α-quartz silicon(IV) oxide [P3_221, trigonal], complex of B replacing Si and C replacing O, charge -1, spin 1, about C1 symmetry, nucleus: O with 1 B at 1.47 Å and 1 Si at 1.57 Å, 2.5 Å from the atom with the most spin by HSE06 => a_iso(¹⁷O) -10.0 MHz, electron–nuclear dipolar coupling constant T for ¹⁷O (A∥ = A_iso + 2T) -2.07 MHz, ¹⁷O quadrupolar coupling constant C_Q -5.98 MHz, EFG asymmetry parameter η 0.22, Voronoi atomic spin population ρ 0.028 electrons, s contribution to the site's PAW-sphere spin magnetisation 0.002 electrons
m-hafnium(IV) oxide, interstitial Au, charge 0, spin 1/2, about C1 symmetry, nucleus: O with 4 Hf at 2.06 to 2.46 Å and 1 Au at 2.35 Å, 2.35 Å from the atom with the most spin by DD-PBE0 on HSE06 geometries (remark: this charge is never the stable one) => a_iso(¹⁷O) -62.1 MHz, electron–nuclear dipolar coupling constant T for ¹⁷O (A∥ = A_iso + 2T) -12.3 MHz, ¹⁷O quadrupolar coupling constant C_Q -1.35 MHz, Voronoi atomic spin population ρ 0.084 electrons